First-principles data

[HSE] sapphire (Al2O3), yttrium replacing aluminum neighboring magnesium replacing aluminum, charge +2, spin 3/2, about C1 symmetry, nucleus: O with 2 Al at 1.91 to 1.92 Å, 1 Mg at 2.00 Å, 1 Y at 2.12 Å and 1 O at 2.18 Å, 2.62 Å from the atom with the most spin: isotropic ¹⁷O hyperfine coupling a = -22.9 MHz, axial ¹⁷O hyperfine coupling b (A∥ = a + 2b) = -16.1 MHz, quadrupole coupling eQVzz/h of ¹⁷O = -4.67 MHz, field-gradient asymmetry η = 0.78, net spin on the atom (in its Voronoi cell) = 0.298 electrons, net s spin on the atom (in its PAW sphere) = 0.010 electrons
[r2SCAN-D4/SMD//B3LYP-D4 with no outer waters] aqueous conversion of [Hf(C4H4O4)(OH)2(H2O)2] (octahedral, singlet, ligand bound by 2 carboxyl O) to [Hf(C4H5O4)(OH)3(H2O)2] (octahedral, singlet, ligand bound by 1 carboxyl O, protonated at carboxyl O), balanced by liquid water; ligand, in any protonation state: succinate (remark: not checked against measurements): standard Gibbs energy change at 25 °C = 2.6 kJ/mol
[HSE] W-on-Ga substitutional defect near the amorphous Al2O3/amorphous InGaZnO4 heterointerface, 0.6 Å from interface 2 in a-InGaZnO4, coordinated by 5 O (remark: one site in one model; this method missed its lab check): isotropic W-183 hyperfine coupling of the atom with the most spin (charge state 0) = 144.3 MHz
[r2SCAN with a full core hole] amorphous Ga-Zn oxide (Ga:Zn = 1:5), O atom (neighbours Ga at 1.83 Å (which has 4 O), Zn at 2.04 Å (4 O), Zn at 2.08 Å (4 O), Zn at 2.23 Å (5 O); 3.88 Å from the defect) at an O vacancy (charge +2; the missing O was bonded to 4 Zn; nearest metals Zn at 1.6 Å, Zn at 1.9 Å, Zn at 2.2 Å, Zn at 2.5 Å and Zn at 3.1 Å), 1 eV broadening, energy scale calibrated to ZnO's measured peak (remark: not checked against measurements; a learned potential made the glass; includes a lasting rearrangement of the glass): peak cross-section of the O K-edge absorption (1st of 2 peaks) = 1.19 Mb, peak cross-section of the O K-edge absorption (2nd of 2 peaks) = 0.55 Mb
[GGA-PBEsol] ZrC [Fm-3m]: lattice constant a = 4.671 Å; vs expt.: a = 4.693 Å (fcc)
[transition-state theory on r2SCAN+rVV10] amorphous-phase InGaZnO4, reaction Zn-O + H2S → Zn-SH + H-O of one molecule with one Zn-O bond, zinc–oxygen bond of 1.92 Å taken as representative, attacked zinc with 4 O neighbours, leaving oxygen bonded to 1 Ga, 1 Zn and 1 In at 110° and 113° to the bond (remark: not checked against measurements; a learned potential made the glass; other bonds change too; may be several orders of magnitude too high; the search is unsure in glasses with a metal; no tunnelling or back reaction): log10 of the rate constant in s⁻¹ (once the molecule is beside the bond, 25 °C) = 8.1, log10 of the rate per bond in s⁻¹ (in equilibrium with the gas at 1 bar, 25 °C) = -65.4
[rev-vdW-DF2] dimerized Si(100)-(2×1) slab with one Si–NH2 and one Si–H bond per dimer (all Si–NH2 on the same side of the row), band of the Si-N stretch of NH bonded to Mo and Si (mixed with the Mo-N stretch of NH bonded to Mo and Si; the higher in wavenumber of 2 such; one mode per cell) at the reacting site after the step N-H* + MoO2Cl2 → N-MoO2Cl* + HCl, cell covering 1.2 square nanometres (remark: not checked against measurements; the product may have lower forms): infrared intensity (per cell, field normal to the surface) = 19 km/mol
[r2SCAN on HSE06 geometries] ZnO, magnesium replacing zinc neighboring copper replacing zinc, charge +1, spin 1, about C1 symmetry, nucleus: Zn with 4 O at 1.95 to 2.04 Å, 3.29 Å from the atom with the most spin (remark: the isotropic part lacks core polarization): isotropic ⁶⁷Zn hyperfine coupling a = -4.25 MHz, axial ⁶⁷Zn hyperfine coupling b (A∥ = a + 2b) = -0.58 MHz
[r²SCAN] non-crystalline In–Ga–Zn oxide with [In]:[Ga]:[Zn] = 1:2:1, Ga atom (bonded to 5 O; 3.12 Å from the defect) at interstitial H (charge +1; as a hydroxyl; nearest metals Ga at 2.4 Å, Ga at 2.4 Å, Zn at 2.6 Å, Zn at 2.7 Å and In at 2.8 Å) (remark: such values missed their lab check; a learned potential made the glass; the sign means little, as η is near 1): quadrupole coupling C_Q of ⁷¹Ga = 9.2 MHz, field-gradient asymmetry η = 0.91
[optB86b-vdW] AbC CbA-stacked ZrSSe/PtSe2 heterobilayer with ZrSSe on top, ordered S-Zr-Se from the bottom, stacking written from the bottom layer up, anion sites capitalized, lattice mismatch fully accommodated by strain (remark: not checked against measurements): electrostatic potential step (vacuum above minus below) = -252.8 mV
[optB88-vdW//rev-vdW-DF2] the reaction AlH2(acac)* → AlH(acac)* + H* on Pt(111), acac: acetylacetonate (remark: this method puts whole depositions too far uphill; a pose with a barely broken bond is lower): reaction energy (each species adsorbed separately) = -2.68 eV
[harmonic transition-state theory on optB88-vdW//rev-vdW-DF2] reaction ScCp2Cl* → ScCp2* + Cl* on Al/Sc-terminated Al3Sc(111) precovered with 10.3 Sc per nm², 2.03 nm² of surface per periodic cell (remark: the same calculation in rev-vdW-DF2 missed its lab check on clean surfaces' barriers; the program warned about an electronic state; an adsorbed state may be short-lived; it may split as it lands; may be too fast, as any rise to the separated fragments isn't counted): log10 of the forward rate constant in s⁻¹ (200 °C) = 11.4, log10 of the forward rate constant in s⁻¹ (300 °C) = 11.6, log10 of the forward rate constant in s⁻¹ (400 °C) = 11.8